Ru(0001) under 3% of biaxial compression was studied in r2SCAN+rVV10, where its d-band centroid of outermost-layer Ru measured from the Fermi level equals -1.70 eV.